PBEsol on r2SCAN geometries predicts that Mg migration by the vacancy mechanism in HfC (space group Fm-3m) (on Hf's site, paired with a vacancy of Hf, rich limits set by the pure elements or spontaneous vacancies, ignoring other compounds) (remark: the same calculation in r2SCAN missed its lab check; a lower path may be missing; diffusion in real samples may be far faster) has a Hf-rich activation energy for diffusion via equilibrium vacancies of 11.68 eV and a C-rich activation energy for diffusion via equilibrium vacancies of 10.46 eV.
r2SCAN+rVV10 predicts that one He atom in x = 1.75 composition of a-SiOₓ modeled by Si40O70 (remark: not checked against measurements; the glass is a bond-switching model; in some cells a structure isn't fully relaxed) has a median over 5 cells of the minimum solution energy (relative to the free gas, negative if bound) of -0.04 eV and a median of the minimum-energy-site solution energies of 5 cells (ZPVE included, free gas as reference, negative means bound) of -0.03 eV.
PBEsol ΔSCF on r2SCAN+rVV10 geometries predicts that a surface O atom (bonded to H and La, and to Al of the adsorbate; 1.1 Å above the adsorbate-free surface's top heavy atom) beside the adsorbed product of the step O-H* + O-AlMe(OiPr)* → (O)2Al(OiPr)* + CH4 (earlier: AlMe2(OiPr) monomer binds at O-H and loses Me as CH4) on hydroxylated (0001) surface of hexagonal La2O3 with 10.0 OH groups per nm² (coverage 0.83 per nm²) (remark: its lab check passed, but had no case like this; one of several forms of this termination; the surface is metastable, as it has a lower form; the product may have lower forms; a little less sure, as it converged slowly) has a BE(O 1s) relative to E_vac of the surface prior to adsorption (single-line experimental calibration) of 535.61 eV.
ωB97M-V/SMD//B3LYP-D4 with 12 explicit outer waters gives aqueous [Ca(C6H5O2)(H2O)5]⁺ (pentagonal bipyramidal, singlet, ligand bound by 1 phenolic O and 1 phenolic OH, protonated at coordinated phenolic O; ligand, in any protonation state: catecholate) a total IAO charge on the outer water molecules of 0.29 e.